When Hg at the Al position (4-fold site) in Al5Ba4CaIn (P-6m2) (1 of 20 replaced) is calculated with PBEsol, the electronic density of states near the Fermi level (within about 0.4 eV) is 0.645 states/eV per atom. When MoN3Ta2 (P-62m) is calculated with PBEsol, the electronic density of states near the Fermi level (within about 0.2 eV) is 0.657 states/eV per atom, the VRH shear modulus G is 142.9 GPa, the Young's modulus (Voigt–Reuss–Hill average) is 375.1 GPa, the C11 is 483.9 GPa, the C12 is 273.9 GPa and the C13 is 210.8 GPa.